non-crystalline HfO<sub>2</sub> carrying 6.7 fluorine atoms per nm² of surface, surface Hf atom (bonded to 4 O and 2 F, and to Cl of the adsorbate; 3.2 Å below the adsorbate-free surface's top heavy atom) beside intact adsorbed HfCl4, coverage 0.84 per nm² by r2SCAN+rVV10 (remark: one small patch, and a learned potential made the glass; the surface is metastable, as it has a lower form; a bond of the surface opens) => shortest bond length Hf-O 2.03 Å, longest bond length Hf-O 2.23 Å, shortest bond length Hf-F 2.08 Å, longest bond length Hf-F 2.16 Å, bond length Hf-Cl (to the adsorbate) 2.67 Å
a-Al<sub>2</sub>O<sub>3</sub> (7.2 OH/nm²), Hf atom (bonded to 4 O, and to 3 O of the surface) of intact adsorbed Hf(OEt)4, coverage 0.45 per nm² by r2SCAN+rVV10 (remark: one small patch, and a learned potential made the glass; the surface is metastable, as it has a lower form; a bond of the surface opens) => shortest bond length Hf-O 1.97 Å, longest bond length Hf-O 2.24 Å, shortest bond length Hf-O (to the surface) 2.32 Å, longest bond length Hf-O (to the surface) 2.49 Å, height above the adsorbate-free surface's top heavy atom 0.4 Å